DFT results

## Ni2Ta4S11O [Cm]
DFT (r2SCAN) results
mean O–neighbor distance (3 nearest neighbors): 2.281 Å
mean S–neighbor distance (3 nearest neighbors): 2.403 Å